[HSE06] W2Al3Ge in Amm2, No. 38 (remark: doubtful: it includes the strain energy of another functional's geometry): mixing energy relative to WGe2 and WAl2 in the I4/mmm structure = -32.37 meV/atom
[RPA@r²SCAN] W2AlGe3 in Amm2, No. 38: mixing energy relative to WGe2 and WAl2 in the I4/mmm structure = -72.27 meV/atom
[TM] WAlGe in I4mm, No. 107 (remark: doubtful: it includes the strain energy of another functional's geometry): mixing energy relative to WGe2 and WAl2 in the I4/mmm structure = -96.99 meV/atom